First-principles data

copper(II) cyanamide (R$\bar{3}$m, no. 166) (uniaxial strain ε = -3% along [0001]) was studied in r2SCAN, where its mean transverse strain equals 1.379 %.
Within PBEsol, Y2ScAlO6 (R-3) (-0.8% uniaxial strain along [0001]) is found to have a mean transverse strain of 0.106 %.
Within r2SCAN+D3(BJ), laitakarite (Bi4Se3) (R-3m) (-1.2% uniaxial strain along [11-20]) is found to have a mean transverse strain of 0.478 %.
Within r2SCAN, Ti$_{5}$Ta (P$\bar{6}$2m, no. 189) (uniaxial strain ε = +2.4% along [0001]) is found to have a mean transverse strain of -0.672 %.